Compound, Method, Remark, Thermochemical threshold energy at 0 K [eV]
gas-phase negative ion formation via e⁻ + SiFClI → SiFCl⁻ + I, CCSD(T)//ωB97X-D3(BJ), not checked against measurements, 0.46